DFT results

crystal, method, O adsorption energy from 1/2 to 1 ML [eV]
oxygen on a -2% strained niobium (110) surface with a layer of iridium just beneath the top atomic layer, r2SCAN, -4.16